Calculated properties

HISS run on N dopant at the O site of amorphous In-Ga-O with cation ratio In:Ga = 2:1, at an O position whose bonds to In were 2.08, 2.14, 2.15 and 2.40 Å long before the defect was created (remark: a learned potential made the glass; not checked against measurements, and a related check on crystals missed; a single hole may be bound too weakly; one site in one model) finished: effective correlation energy U = 1.06 eV
ωB97M-V/SMD//B3LYP-D4 with 12 explicit outer waters run on dissociation of aqueous [Sb(C3H2O4)(OH)(H2O)2] into H⁺ and [Sb(C3H2O4)(OH)2(H2O)]⁻, ligand, in any protonation state: malonate (remark: this method missed its lab check; the method's mean absolute error on like measurements is 1.6 log units) finished: pKa at 25 °C = 5.6, standard Gibbs energy of reaction at 25 °C = 31.8 kJ/mol
r2SCAN + Kubo-Greenwood on PBEsol geometries run on rhodium metal (Rh) (Fm-3m), randomly located oxygen interstitial defects (O_i), 12.0 defects per 100 lattice sites, static lattice, directionally averaged (remark: not checked against measurements) finished: residual resistivity = 44.7 μΩ cm, residual resistivity per defect concentration = 3.7 μΩ cm per % of sites
ωB97M-V//r2SCAN+rVV10 run on NH2/H-terminated AlN(10-10), with one NH2 per surface Al and one H per surface N, reaction N-H* + N-Hf(NH2)3* → (N)2Hf(NH2)2* + NH3 (condensation; following N-H* + HfCl4 → N-HfCl3* + HCl and then N-HfCl3* + NH3 → N-HfCl2(NH2)* + HCl and then N-HfCl2(NH2)* + NH3 → N-HfCl(NH2)2* + HCl and then N-HfCl(NH2)2* + NH3 → N-Hf(NH2)3* + HCl; the grafted Hf is bonded to one NH and one NH2 of the surface), surface supercell of 0.93 nm² (remark: not checked against measurements) finished: activation barrier = 0.64 eV, reverse barrier (from the adsorbed products) = 0.35 eV, overall barrier (largest rise from any state to a later one, desorption included) = 1.57 eV
r2SCAN+rVV10 run on Lu-doped wurtzite AlN with Lu on 50% of cation sites, σ = 0, single SQS configuration, Al24Lu24N48 (remark: this method missed its lab check) finished: optical permittivity perpendicular to c = 5.31, optical permittivity along c = 5.57
a collision-limit estimate on PBE0-D3(BJ) run on gas-phase reaction [InCl2(SH)]2 → 2 InCl2(SH) (remark: not checked against measurements) finished: log10 of an upper bound on the high-pressure rate constant in s⁻¹ (200 °C) = 4.2, log10 of an upper bound on the high-pressure rate constant in s⁻¹ (300 °C) = 7.1, log10 of an upper bound on the high-pressure rate constant in s⁻¹ (400 °C) = 9.0
harmonic transition-state theory on RPBE//rev-vdW-DF2 run on the reaction Al(CH3CH(CH2)CH3)I2* → Al(CH3CH(CH2)CH3)I* + I* on Al/Sc-terminated Al3Sc(111) finished: log10 of the forward rate constant in s⁻¹ (200 °C) = 11.1, log10 of the forward rate constant in s⁻¹ (300 °C) = 11.3, log10 of the forward rate constant in s⁻¹ (400 °C) = 11.5, log10 of the backward rate constant in s⁻¹ (300 °C, per site at unit coverages) = 9.2, log10 of the reaction probability per collision from the gas (300 °C) = 0.0
r2SCAN ΔSCF on r2SCAN+rVV10 geometries run on a-Al2O3 (7.2 OH/nm²), C atom (bonded to 3 H and O; one of 4 alike) of intact adsorbed Ti(OMe)4, θ = 0.90 nm⁻² (remark: its lab check passed, but had no case like this; one small patch, and a learned potential made the glass; the surface is metastable, as it has a lower form) finished: core-level C 1s binding energy (from the vacuum level of the adsorbate-free surface, calibrated to one measured line) = 291.87 eV
rev-vdW-DF2 run on adsorbed CO on the (111) surface of molybdenum, A = 1.2 nm² (remark: lies above a mixture of thinner and denser layers in rev-vdW-DF2) finished: work function (17.5 per nm²) = 6.03 eV, mean Bader charge per adsorbate (17.5 per nm²) = -0.47 e
LDA + Kubo-Greenwood on PBEsol geometries run on IrAl (Pm-3m), randomly located nitrogen interstitial defects (N_i), 2.8 per 100 host lattice sites, initially placed at the site picked by a machine-learned interatomic potential, static ions, orientationally averaged (remark: not checked against measurements; the extrapolation to zero broadening is over 20% unsure; spin-orbit coupling, which is left out, would probably raise it; the interstitials may not be on their most stable site; another site could change it twofold or more; many interstitials left their starting site) finished: residual resistivity = 73.4 μΩ cm, residual resistivity per defect concentration = 26 μΩ cm per % of sites
r2SCAN on HSE06 geometries run on wurtzite GaN (P63mc), interstitial N, charge +1, spin 1, about Cs symmetry, nucleus: N with 4 Ga at 1.90 to 1.96 Å, 2.85 Å from the atom with the most spin, mean of 2 alike (remark: the sign means little, as η is near 1) finished: quadrupole coupling eQVzz/h of ¹⁴N = -0.53 MHz
r2SCAN+rVV10 run on clean Si0.5Ge0.5(001)-(2×1) surface, pseudomorphically strained to Si (−2.0% strain), reaction Si2H6(g) → Si2H5* + H* (dissociative adsorption) at the two atoms of one dimer (bare Ge and bare Ge), surface supercell of 2.36 nm² (remark: one random arrangement of the alloy) finished: Si-Ge distance at the transition state (a bond that the reaction forms) = 2.78 Å, H-Ge distance at the transition state (a bond that the reaction forms) = 1.68 Å, Si-H distance at the transition state (a bond that the reaction breaks) = 1.76 Å, lower bound on the transition state's imaginary frequency = 207 cm-1
ωB97M-V//ωB97X-D3(BJ) run on gas-phase reaction WCl5 + Si(CH3)(OSiH3)3 → W(CH3)Cl4 + SiCl(OSiH3)3, second reactant: a molecular model of a methyl; surface modeled: a low-k organosilicate finished: Eckart tunneling factor at the highest transition state (100 °C) = 1, Eckart tunneling factor at the highest transition state (200 °C) = 1, Eckart tunneling factor at the highest transition state (300 °C) = 1, Eckart tunneling factor at the highest transition state (400 °C) = 1
r2SCAN+rVV10 with HSE06 band edges run on zincblende indium(III) phosphide (F-43m), As in an interstitial position, each chemical potential set to the energy per atom of the pure element (remark: a lower state may be missing; the guest may have taken a host atom's site; not checked against measurements) finished: formation energy with Fermi level in mid gap = 3.06 eV, most stable charge with Fermi level in mid gap = 1 e
r2SCAN run on low-density a-InGaZnO4 model with ρ = 4.75 g·cm⁻³, O atom (bonded to 1 In and 2 Ga; 2.98 Å from the defect) at an O vacancy holding two H (charge 0; as two H on metals; the missing O was bonded to 1 In, 1 Ga and 1 Zn; nearest metals Ga at 2.0 Å, Zn at 2.2 Å, In at 2.2 Å, Ga at 3.0 Å and Zn at 3.7 Å) (remark: such values missed their lab check; a learned potential made the glass) finished: quadrupole coupling C_Q of ¹⁷O = 5.03 MHz, field-gradient asymmetry η = 0.75
HSE06 run on C vacancy with N in place of Si beside it near the interface of SiO2 on the polar faces of 4H-SiC, distance from interface 1 3.8 Å, within 4H-SiC, (0001) Si-face in contact with SiO2 (remark: one site in one model; the defect moves or rebonds away from this site; includes a wider rearrangement of the stack; not checked against measurements) finished: passivation reaction energy (negative if exothermic) exchanging atoms with N2 molecules and Si (Fermi level at mid-gap of 4H-SiC) = 0.25 eV
r2SCAN+rVV10 run on single W atom on unsupported 1H-phase WSe2 monolayer with one substitutional O at an upper-face Se site, activated state for permeation through the membrane (remark: the top is a crossing of two electronic states) finished: height above the sheet's mid-plane = -2.98 Å, Bader charge of W = 0.60 e, Hirshfeld moment of W = 2.97 μB, net spin moment = 4 μB, shortest W-Se distance = 2.38 Å, shortest W-W distance = 2.96 Å
optB88-vdW//r2SCAN+rVV10 run on Cu (111), bare, reaction Hf(OtBu)4 → C16H35HfO4* + H* (by C-H scission; Hf(OtBu)4 = tetrakis(tert-butoxo)hafnium) at a full inhibitor layer of butylphosphonic acid (bound by BuPO3H2 → PC4H10O3* + ½ H2; 5.4 per nm²), supercell area of 1.48 nm² (remark: not checked against measurements; a surface atom is drawn up, over an unknown barrier; from a constrained structure, not a true saddle) finished: transition-state energy (relative to the separated reactants) = 2.21 eV, activation barrier (from the adsorbed state) = 3.12 eV, shift of the transition-state energy by the inhibitor (inhibited less uninhibited surface, each at its best site) = 2.06 eV
ωB97X-D3(BJ) run on gas-phase reaction MoO2Br2 + C6H5OH → MoO2(OC6H5)Br + HBr, second reactant: a molecular model of a phenolic hydroxyl; surface modeled: an oxidised carbon mask, or a resist finished: Mo-Br distance (reacting bond in the first reactant) = 2.38 Å, Mo-Br Mayer bond order (reacting bond in the first reactant) = 1.03, Hirshfeld charge on the Mo in the first reactant = 0.83 e, H-O distance (reacting bond in the second reactant) = 0.96 Å, H-O Mayer bond order (reacting bond in the second reactant) = 0.96
LC-ωPBE-D3(BJ)/SMD//B3LYP-D4 run on the aqueous cleavage of the Mo-O bond of MoO2(OH)-OMoO2OH (a cluster model of MoO3) by HF2⁻ with NH4⁺, 3 further explicit waters, etchant at 1 mol/L, its parts already together, a path on which the metal first binds the new group (remark: this method missed its lab check; the change with temperature is unreliable; the metal has fewer neighbors than in many solids, so may react far more easily than its film; the metal may hold too few waters; ωB97M-V's barriers on metals are below measured ones; forms with a further bridge, which can be much lower, were left out) finished: log10 of the Eyring rate per bond in s⁻¹ (80 °C, 1 mol/L of preassociated etchant) = 8.6
LAK on r2SCAN geometries run on a-InGaZnO (In:Ga:Zn = 1:3:6), O atom (bonded to 1 Ga and 3 Zn; to 1 In, 1 Ga and 2 Zn without the defect; 3.60 Å from the defect) at interstitial H (charge -1; as a hydroxyl; nearest metals Zn at 2.4 Å, Zn at 2.5 Å, Zn at 2.6 Å, Ga at 2.6 Å and Zn at 3.0 Å) (remark: such values missed their lab check; a learned potential made the glass; metals trap two of the electrons, and in HSE06 such forms are almost never as stable as charge +1; includes a lasting rearrangement of the glass) finished: quadrupole coupling C_Q of ¹⁷O = 1.27 MHz
PBEsol ΔSCF on r2SCAN+rVV10 geometries run on H-covered Si(100)-p(2×1) with all dimers doubly occupied (one H per dimer Si), C atom (in C10H24MoN3; bonded to 3 H and N; one of 2 alike) of the adsorbed product of the step Si-H* + Mo(NtBu)2(NMe2)2 → Si-Mo(NtBu)2(NMe2)* + HNMe2, θ = 0.85 nm⁻² (remark: not checked against measurements; the product may have lower forms) finished: core-level C 1s binding-energy shift (relative to C bonded to 3 H and N in gaseous Mo(NtBu)2(NMe2)2) = -0.14 eV
rev-vdW-DF2//r2SCAN+rVV10 run on monolayer MoS2 with 2.9 S per nm² replaced by O, removal of one surface atom as SO2(g), cell area 1.40 nm² (remark: not checked against measurements; an upper bound) finished: removal energy (at the easiest site found, with any ligands taken from the surface) = 8.43 eV
r2SCAN+rVV10 run on Lu-doped wurtzite AlN with Lu on 16.7% of cation sites, biaxially strained (-2%) (0001) film, single Al40Lu8N48 SQS, coherent polarization reversal through the layered hexagonal phase finished: mean travel of the anions relative to the cations = 1.240 Å, effective charge of an anion over its travel = -2.93 e
r2SCAN with HSE06 band edges run on Pb2ZrTiO6 (R3m), interstitial P, with the pure elements as reservoirs (remark: a lower state may be missing; an unsure finite-size correction; not checked against measurements) finished: formation energy with Fermi level in mid gap = 0.84 eV, most stable charge with Fermi level in mid gap = 5 e
r2SCAN-D4/SMD//B3LYP-D4 run on transformation of H2O2 plus GeH(GeH3)2(SiH3) into H2O plus GeH(GeH3)2(OSiH3) under aqueous conditions, un-ionized molecules at 1 M in pure water, without explicit solvation (remark: checked against only a few measurements) finished: Gibbs energy of reaction at 25 °C = -404.8 kJ/mol
RPBE on rescaled rev-vdW-DF2 geometries run on substitutional Al atom in the top layer of Pd(111) (remark: the same calculation in rev-vdW-DF2 missed its lab check on pure metals) finished: substitution energy (Al taken from solid Al, Pd returned to solid Pd) = -2.51 eV, segregation energy (from the like site 4.5 Å deep, negative if this site is favored) = 0.26 eV
r2SCAN-D4//ωB97X-D3(BJ) run on the gas-phase dissociative ionization e⁻ + WCl2(NH2) → WCl2⁺ + NH2 + 2 e⁻ (remark: not checked against measurements) finished: thermochemical threshold energy at 0 K = 12.12 eV
HSE06 run on monoclinic hafnia (P21/c), B in an interstitial position, charge -2, spin 1/2, about C1 symmetry, nucleus: O with 4 Hf at 2.12 to 2.27 Å, 2.64 Å from the atom with the most spin (remark: this charge is never the stable one) finished: net p spin on the atom (in its PAW sphere) = 0.041 electrons
B2GP-PLYP-D3(BJ)//ωB97X-D3(BJ) run on electron-induced dipolar dissociation of gaseous WOBr3 into O⁻ and WBr3⁺ (remark: not checked against measurements; a ground state's spin is unsure) finished: thermochemical threshold energy at 0 K = 13.80 eV
r2SCAN-D4//ωB97X-D3(BJ) run on gas-phase dissociative electron attachment e⁻ + MoO(OEt) → MoO⁻ + OEt (remark: not checked against measurements; a ground state's spin is unsure; a structure keeps a stray imaginary mode) finished: thermochemical threshold energy at 0 K = 3.47 eV
ωB97M-V/C-PCM//B3LYP-D4 run on Si–H bond rupture in aqueous medium with F⁻ as the etching species (SiGe represented by the cluster Si(GeH3)F2–H), associative pathway, 3 additional explicit waters, etchant concentration 1 mol/L (remark: this method missed its lab check; the change with temperature is unreliable) finished: log10 of the Eyring rate per bond in s⁻¹ (80 °C, 1 mol/L of etchant) = 0.7